Calculated properties

r2SCAN ΔSCF run on InGaZnO4 (amorphous, quench rate = 3 K/ps), Ga atom (neighbours O at 1.81, 1.85, 1.87 and 1.87 Å; nearest metal Zn at 2.80 Å; 2.29 Å from the defect) at an O vacancy (charge +2; the missing O was bonded to 2 In, 1 Ga and 1 Zn; nearest metals In at 2.0 Å, Zn at 2.1 Å, Ga at 2.3 Å, In at 2.8 Å and In at 2.8 Å) (remark: not checked against measurements; a learned potential made the glass; includes a lasting rearrangement of the glass; without the cell's charged background, about 0.2 eV higher per unit of positive charge) finished: core-level Ga 2p binding-energy shift (relative to its element's mean in the defect-free film) = 0.00 eV